## Pd$_{8}$SbP$_{2}$(1 0 0) surface (C2/m, No. 12), thickness t = 7.1 Å
HSEsol results
remark: doubtful: it includes the strain energy of another functional's geometry
surface formation energy: 1.3 J/m²

## HfGa3 (Fmmm)
AM05 results
spectral reflectance at 589 nm: 59.96 %
refractive index at 589 nm: 5.638
imaginary part of the refractive index at 589 nm: 3.502
refractive index at 193 nm: 0.999
imaginary part of the refractive index at 193 nm: 2.814

## Ca$_{3}$Al$_{2}$Ge$_{4}$(1 1 0) surface (C2/m, No. 12), thickness t = 11.5 Å
DFT-PBEsol results
workfunction: 3.4 eV

## Al$_{2}$Se$_{3}$ (I4$_{1}$md, No. 109), neutral missing selenium atom (v$_\text{Se}$) (2-fold site), 30-atom supercell
DFT-r2SCAN results
avg. 1NN radial relaxation around the defect (+ outward, − inward): -0.172 angstrom
maximum host-atom displacement: 0.194 angstrom